Computed values

Within r²SCAN, Co2Ga2Ge2Mn2Sr in P4mm, #99 is found to have a volume of 16.3 Å³/atom. Within r2SCAN+DMFT at 600 K with a fixed double counting, BaCu3O6Sr2 in P6/mmm, #191 (double counting: fixed, kelvin: 600) is found to have a magnetic ions' share of the states at the poorer edge of the gap by DMFT, taken as 0 if there is no gap or a wide band sets it of 0.00 %. Within r²SCAN, MnO3Tl in Pnma, #62 is found to have an energy of formation of -1.42 eV/atom. Within r²SCAN, FeNb2 in P42/mnm, #136 is found to have a density of 8.37 g/cm³, a cohesive energy of 5.83 eV/atom and a states at Fermi level of 0.974 per eV per atom. Within r²SCAN, HfMnNiZn2Ge4 in P4/nmm is found to have a volume of 16.5 Å³/atom. Within r²SCAN, O5PdRu2 in Pmn21, #31 is found to have an energy of formation of -0.85 eV/atom. Within r²SCAN, CrGa2 in P4/mmm, #123 is found to have a density of 6.60 g/cm³, a cohesive energy of 3.11 eV/atom and a states at Fermi level of 0.408 per eV per atom. W3Sn2 in Pmmn was studied in r²SCAN, where its energy of formation equals 0.08 eV/atom. MnFeAl4 in P4/mmm (no spin) was studied in r²SCAN, where its shear modulus equals 71 GPa and its Young's modulus equals 186 GPa. Within r2SCAN+rVV10, GeSbSe in Pnna, #52 is found to have an energy of formation of -0.15 eV/atom. F2O4Ru2V in Pmn21, #31 was studied in r2SCAN+U, where its volume equals 10.9 Å³/atom. Within r2SCAN+U, CuO6Sr2Ta in R-3, #148 is found to have a net moment of 0.00 μB/atom.